Simulation summary

interfacial Zn in the Cu(111)/N-TiN(111) coincidence interface (N-terminated TiN), substituting on the most compressed Cu site, one solute atom per 0.66 nm², matched at 4:3 surface cells, rotated by 30°, TiN strained by -2.4% and -2.4%
functional: r2SCAN meta-GGA
remark: not checked against measurements; an idealized interface, with no sites tried inside the TiN
ΔE_seg (bulk Cu substitutional reference, negative = exothermic segregation): 0.07 eV

gas-phase dissociative ionization e⁻ + SiCpCl → SiCp + Cl⁺ + 2 e⁻
functional: B2GP-PLYP-D3(BJ)//ωB97X-D3(BJ)
remark: not checked against measurements
reaction threshold energy from thermochemistry at 0 K: 17.39 eV